Simulation summary

Q: What does rev-vdW-DF2 give for CaSn2ZnSe4 (calcium tin zinc selenide) (#99) (at p = 4 GPa)?
A: The a is 5.032 Å, the lattice parameter c is 7.426 Å, the D_calc is 5.817 g/cc, the average nearest-neighbour interatomic distance is 2.720 Å, the minimum first-shell coordination distance d_min of Ca is 2.959 Å and the maximum first-shell bond length around calcium is 2.959 Å.

Q: What does PBEsol give for AgF2 (silver fluoride) (#225)?
A: The mean density of states in a window of roughly ±0.2 eV centred on EF is 2.023 states/eV per atom and the average vF is 1.054 10⁵ m/s.

Q: What does SevenNet-0+D3(BJ) (machine-learned potential) give for ordered Hf0.25Ti0.75O2 (#10) ((100) in-plane biaxial strain of -0.5%)?
A: The average volume per atom is 11.0 Å3/atom.

Task: estimate the PW91 result for VPtSe2Te2 (P2/m).
Answer: net magnetization 0.25 μB per atom

Task: estimate the PBEsol result for Mg2ZnO3 (magnesium zinc oxide) (#164) (biaxially strained by -2.4% in the (0001) plane, cell otherwise fixed).
Answer: average nearest-neighbour interatomic distance 2.071 Å, minimum first-shell coordination distance d_min of Zn 2.109 Å and maximum first-shell bond length around zinc 2.109 Å

Q: What does rSCAN give for Ru5Si3 (ruthenium silicide) (#55) (ε_[001] = +2.4%, uniaxial)?
A: The theoretical band-gap energy is 0.00 eV.

Q: What does LDA give for ScNi2 (Fd-3m)?
A: The mean density of states in a window of roughly ±0.2 eV centred on EF is 0.697 states/eV per atom.

Task: estimate the PBE result for MgCu2-type ScAl2.
Answer: average volume per atom 18.2 Å3/atom

Q: What does MACE-MPA-0 (machine-learned potential) give for the Li-Rh-Mg-Pb compound Li4Rh2MgPb (#160)?
A: The modulus of rigidity (Hill average) is 20.33 GPa, the Hill-averaged Young's modulus is 54.23 GPa, the elastic stiffness constant C11 is 98.10 GPa, the elastic stiffness constant C12 is 39.82 GPa, the elastic stiffness constant C13 is 26.14 GPa and the elastic stiffness constant C33 is 108.9 GPa.

Task: estimate the optB88-vdW result for TaSn2Se6 (tantalum tin selenide) (#164).
Answer: formation energy from the elements -0.42 eV atom⁻¹

Q: What does PBEsol give for Sr3CuFe2O6 (strontium copper iron oxide) (#123)?
A: The a is 3.855 Å, the lattice parameter c is 10.36 Å, the D_calc is 5.761 g/cc, the average nearest-neighbour interatomic distance is 2.085 Å, the minimum first-shell coordination distance d_min of O is 1.927 Å and the maximum first-shell bond length around oxygen is 1.928 Å.

Task: estimate the PBE result for Mo2HfTiO8 (Immm).
Answer: mean density of states in a window of roughly ±0.4 eV centred on EF 0.417 states/eV per atom, spin polarization ratio near the Fermi energy 71.37 % and highest spin magnetic moment among all atomic sites 1.497 μB